Computed values

formula	space group	system	theory	remark	result
orthorhombic Sr2ScGaO5	-	vacancy on the O sublattice, on the 8c site with fractional coordinates (0.01, 0.75, 0.25)	r2SCAN with HSE06 band edges	further charges may be stable	emission width at 300 K (hole capture at charge +1) 0.63 eV
cotunnite hafnium(IV) oxide	-	vacancy on the Hf sublattice	r2SCAN with HSE06 band edges	-	emission width at 300 K (electron capture at charge -3) 0.63 eV
low clinoenstatite magnesium metasilicate	-	Li replacing Mg, 4e site (0.24, 0.01, 0.46)	DD-RSH-CAM	further charges may be stable	emission width at 300 K (electron capture at charge 0) 0.93 eV
CuZn3InS5	P1	Sn replacing In, Wyckoff position 1a (1.0, 0.6, 0.2)	r2SCAN with HSE06 band edges	-	emission width at 300 K (hole capture at charge 0) 0.42 eV
tetragonal rutile tin(IV) oxide	-	Ge replacing Sn	r2SCAN with HSE06 band edges	-	emission width at 300 K (electron capture at charge +1) 0.59 eV
TbErAg2Se4	Cmm2	F replacing Se, Wyck. 4d, x/a = 0.2, y/b = 0, z/c = 0.72	r2SCAN with HSE06 band edges	further charges may be stable	emission width at 300 K (hole capture at charge -1) 0.36 eV
La6MoO12	R-3	C on O's site, site 18f at 0.04 0.18 0.89	r2SCAN with HSE06 band edges	-	emission width at 300 K (electron capture at charge +3) 0.75 eV
ordered Hg0.125Cd0.875Te	F-43m	Te antisite on the Hg site	DD-RSH-CAM	further charges may be stable	emission width at 300 K (electron capture at charge +1) 0.34 eV